Simulation summary

Crystal, Space group, Case, Theory, Remark, Surface energy γ [J m-2]
Fe2HfSi2, Pbcm, "(010) surface, 10.4 Å thick layer", DFT (r2SCAN), doubtful: it includes the strain energy of another functional's geometry, 2.30
MoCu, P4/mmm, "(110) surface, 9.1 Å film", hybrid DFT (HSE06), doubtful: it includes the strain energy of another functional's geometry, 2.45
PbHfO3 (lead hafnate), P21/m, "(010) surface, 10.3 Å thick layer", PET-MAD-S 1.6 (machine-learned potential), -, 0.86
Mg6Ir2Ag, P-3m1, "(11-20) surface, 9.1 Å thick layer", DFT-LDA, doubtful: it includes the strain energy of another functional's geometry, 1.38
CrB-type strontium monogermanide, -, "(001) surface, 14.5 Å thick layer", DFT (PBEsol), -, 0.65
TlHfSe2Cl, P21/m, "(100) surface, 8.2 Å thick layer", hybrid DFT (HSE06), -, 0.11
SrAgBi, P63mc, "(11-20) surface, 4.9 Å thick layer", HISS, doubtful: it includes the strain energy of another functional's geometry, 0.68
PdNi2B, Cmcm, "(001) surface, 13.3 Å thick layer", optB88-vdW, doubtful: it includes the strain energy of another functional's geometry, 2.35